Simulation summary

DFT-r2SCAN gives a neutral Pd-on-Sc antisite (8-fold site) in Sc₄PdGa₃ in P4/mmm (32-atom supercell, elemental reference states) a formation energy E_f of 0.29 eV.
DFT-PBEsol predicts that a La₇Bi₃N₂(100) slab in Cmmm (7.7 Å thick layer) has a density of states within about 0.2 eV of the Fermi energy of 0.911 states/eV per atom.
DFT-HSE06 predicts that a Re atom occupying a Mn lattice site in Y₂MnNi₄P₃ in P4̄m2 (sublattice concentration 1/4) has a substitution energy E_sub of 1.67 eV.
DFT-PBEsol predicts that Ti₆HfCN₆ in R3m has a bulk modulus B0 of 289 GPa.
r2SCAN+D4 gives bismuth(III) oxide in Pbcn (remark: doubtful: it includes the strain energy of another functional's geometry) a formation enthalpy of -1.31 eV/atom. In experiments on Bi2O3 (P21/c), the formation enthalpy is -577 kJ/mol (298 K).
r2SCAN+D3(BJ) gives Pd₂Se₃S in P3̄m1 a D_calc of 6.944 g/cc, a mean nearest-neighbour (NN) spacing of 2.459 angstrom, a cell length a of 7.395 angstrom, a unit-cell edge length c of 4.866 angstrom, an average distance between Se and its 3 nearest neighbours of 2.521 angstrom and an average distance between S and its 3 nearest neighbours of 2.399 angstrom.
DFT-HSE06 predicts that Hf₂Co₃Ge in P6₃/mmc (remark: doubtful: it includes the strain energy of another functional's geometry) has a formation enthalpy of -0.18 eV/atom.
rev-vdW-DF2 predicts that a 2D sheet of TaCo₂Te₃ in P2₁/m (2 monolayers) has a net magnetization of 0.21 μB/atom.